Simulation summary

surface-fluorinated wurtzite ZnO(10-10), θ(F) = 11.9 nm⁻², top Zn atom (originally bonded to 4 F and 1 O) carrying 1 CH3 (the surface has 1 F fewer), 1.34 nm² cell
functional: r2SCAN+rVV10
remark: the surface is metastable, as it has a lower form
Bader charge on Zn: 1.07 e
total Bader charge on the ligands: -0.29 e
outward displacement of the Zn atom: 1.69 Å
shortest bond distance from the Zn atom to the surface: 1.94 Å
remaining back-bond count of the Zn atom to the surface: 2